Formula; Symmetry; Method; Result
Cs2MnSe3; Cmcm; r2SCAN+rVV10; formation enthalpy -1.09 eV/atom
DyMoO4Cl; C2/m; r²SCAN; "Pugh's ratio B/G 3.51; longitudinal wave speed c_L 4.76 km/s; shear-wave speed c_s 2.16 km/s; average speed of sound 2.44 km/s; θ_D 281 K; minimum lattice contribution to the thermal conductivity 0.76 W/(m K)"
AmSiF7; P2_1; r²SCAN; magnetisation μ_0M 0.59 T
Lu13Ni6In; R-3m; r²SCAN; "nearest-neighbour Ni–Ni distance 2.55 angstrom; shortest Lu–Ni bond length 2.61 angstrom; shortest Lu–In bond length 3.25 angstrom"
MnF3; P21/c; r2SCAN+U; "hole mass m_h at 30 degrees from [101] 2.6 mₑ; m_h* (∥ b) 4.4 mₑ; hole mass m_h at 12 degrees from [10−1] 12 mₑ"
CePu3P4; Cmmm; r²SCAN; Ce magnetic moment 0.75 μ_B
TiAgAl; Cmcm; r²SCAN; "average net Bader charge per Ti atom 0.92 e; average net Bader charge per Ag atom -0.90 e; average net Bader charge per Al atom -0.02 e"
AcPaPt2Ge2; P-3m1; r²SCAN; "number of 5f electrons per protactinium atom in filled states 1.7; Pa 5f-band center vs. E_F (occupied states) -1.48 eV; number of 5d electrons per platinum atom in filled states 8.8; Pt 5d-band center vs. E_F (occupied states) -3.84 eV; number of 4s electrons per germanium atom in filled states 1.3; Ge 4s-band center vs. E_F (occupied states) -9.03 eV"